At the r2SCAN level, Y$_{2}$RuGa$_{3}$ (P6$_{3}$/mmc) shows an electrons per atom (filled shells, Ga 4p) of 2.3 and a band centre from the Fermi level (filled shells, Ga 4p) of -3.01 eV. According to r²SCAN+U, SrV(AsO4)2 (C2/m) has an electrons per atom (filled shells, V 3d) of 2.9, a band centre from the valence band top (filled shells, V 3d) of -3.27 eV, an electrons per atom (filled shells, As 4s) of 0.5, a band centre from the valence band top (filled shells, As 4s) of -9.14 eV, an electrons per atom (filled shells, As 4p) of 1.2 and a band centre from the valence band top (filled shells, As 4p) of -5.37 eV. At the r2SCAN level, ScAu$_{6}$Si$_{2}$ (P4/mmm) shows an electrons per atom (filled shells, Sc 3d) of 1.8, a band centre from the Fermi level (filled shells, Sc 3d) of -2.29 eV, an electrons per atom (filled shells, Au 5d) of 9.7, a band centre from the Fermi level (filled shells, Au 5d) of -4.95 eV, an electrons per atom (filled shells, Si 3p) of 3.2 and a band centre from the Fermi level (filled shells, Si 3p) of -4.73 eV. According to r2SCAN, HfMnRh$_{4}$Zn$_{2}$ (P4/mmm) has an electrons per atom (filled shells, Hf 5d) of 3.0, a band centre from the Fermi level (filled shells, Hf 5d) of -3.09 eV, an electrons per atom (filled shells, Mn 3d) of 5.5, a band centre from the Fermi level (filled shells, Mn 3d) of -2.78 eV, an electrons per atom (filled shells, Rh 4d) of 8.5 and a band centre from the Fermi level (filled shells, Rh 4d) of -2.48 eV. According to r2SCAN, Mg8Rh2Bi3 (Cmmm) has an electrons per atom (filled shells, Rh 4d) of 9.1, a band centre from the Fermi level (filled shells, Rh 4d) of -1.95 eV, an electrons per atom (filled shells, Bi 6s) of 1.9, a band centre from the Fermi level (filled shells, Bi 6s) of -11.18 eV, an electrons per atom (filled shells, Bi 6p) of 4.3 and a band centre from the Fermi level (filled shells, Bi 6p) of -2.81 eV. At the r²SCAN+rVV10 level, AuH$_{3}$SBr$_{3}$ (Pc) shows an electrons per atom (filled shells, Br 4p) of 5.4 and a band centre from the Fermi level (filled shells, Br 4p) of -2.74 eV. According to r²SCAN+rVV10, LaEuTe$_{2}$ (R$\bar{3}$m) has an electrons per atom (filled shells, Te 5s) of 1.6, a band centre from the Fermi level (filled shells, Te 5s) of -12.18 eV, an electrons per atom (filled shells, Te 5p) of 4.4 and a band centre from the Fermi level (filled shells, Te 5p) of -3.86 eV. At the r2SCAN level, Mg3Pd12Bi (P4/mmm) shows an electrons per atom (filled shells, Pd 4d) of 9.4, a band centre from the Fermi level (filled shells, Pd 4d) of -2.58 eV, an electrons per atom (filled shells, Bi 6s) of 1.8, a band centre from the Fermi level (filled shells, Bi 6s) of -11.07 eV, an electrons per atom (filled shells, Bi 6p) of 2.9 and a band centre from the Fermi level (filled shells, Bi 6p) of -4.58 eV. According to r2SCAN, Sc$_{10}$Sn$_{3}$As$_{3}$ (P$\bar{6}$2m) has an electrons per atom (filled shells, Sc 3d) of 1.9, a band centre from the Fermi level (filled shells, Sc 3d) of -1.73 eV, an electrons per atom (filled shells, Sn 5s) of 1.4, a band centre from the Fermi level (filled shells, Sn 5s) of -8.04 eV, an electrons per atom (filled shells, Sn 5p) of 3.4 and a band centre from the Fermi level (filled shells, Sn 5p) of -2.55 eV. At the r²SCAN+rVV10 level, Rb$_{4}$HBr$_{2}$Cl (P2/m) shows an electrons per atom (filled shells, Rb 4p) of 6.0, a band centre from the valence band top (filled shells, Rb 4p) of -10.30 eV, an electrons per atom (filled shells, H 1s) of 1.6, a band centre from the valence band top (filled shells, H 1s) of -0.12 eV, an electrons per atom (filled shells, Br 4p) of 5.8 and a band centre from the valence band top (filled shells, Br 4p) of -1.95 eV. At the r²SCAN+U level, CuMgSi$_{2}$O$_{6}$ (C2/c) shows an electrons per atom (filled shells, Cu 3d) of 9.2, a band centre from the valence band top (filled shells, Cu 3d) of -3.37 eV, an electrons per atom (filled shells, Si 3p) of 0.9, a band centre from the valence band top (filled shells, Si 3p) of -5.17 eV, an electrons per atom (filled shells, O 2p) of 5.2 and a band centre from the valence band top (filled shells, O 2p) of -3.42 eV. At the r2SCAN level, Ba$_{8}$Bi$_{4}$O$_{17}$ (P1) shows an electrons per atom (filled shells, O 2p) of 5.2 and a band centre from the valence band top (filled shells, O 2p) of -2.24 eV. At the r²SCAN+rVV10 level, Cu$_{2}$InTe$_{2}$S (Cc) shows an electrons per atom (filled shells, Cu 3d) of 9.7, a band centre from the Fermi level (filled shells, Cu 3d) of -2.36 eV, an electrons per atom (filled shells, In 5s) of 1.1, a band centre from the Fermi level (filled shells, In 5s) of -6.23 eV, an electrons per atom (filled shells, In 5p) of 1.7 and an electrons per atom (filled shells, Te 5s) of 1.8. At the r²SCAN+rVV10 level, C$_{24}$H$_{30}$Cl$_{2}$N$_{6}$Pd (P$\bar{1}$) shows an electrons per atom (filled shells, C 2p) of 2.8, a band centre from the valence band top (filled shells, C 2p) of -4.94 eV, an electrons per atom (filled shells, Cl 3p) of 5.5 and a band centre from the valence band top (filled shells, Cl 3p) of -1.78 eV. According to r2SCAN, LiYRuH6 (F-43m) has an electrons per atom (filled shells, Y 4d) of 1.8, a band centre from the valence band top (filled shells, Y 4d) of -2.03 eV, an electrons per atom (filled shells, Ru 4d) of 7.5, a band centre from the valence band top (filled shells, Ru 4d) of -0.98 eV, an electrons per atom (filled shells, H 1s) of 1.2 and a band centre from the valence band top (filled shells, H 1s) of -2.79 eV. According to r2SCAN, Mg$_{14}$NiSn (P$\bar{6}$m2) has an electrons per atom (filled shells, Ni 3d) of 9.1, a band centre from the Fermi level (filled shells, Ni 3d) of -1.28 eV, an electrons per atom (filled shells, Sn 5s) of 1.8, a band centre from the Fermi level (filled shells, Sn 5s) of -7.60 eV, an electrons per atom (filled shells, Sn 5p) of 4.2 and a band centre from the Fermi level (filled shells, Sn 5p) of -3.03 eV.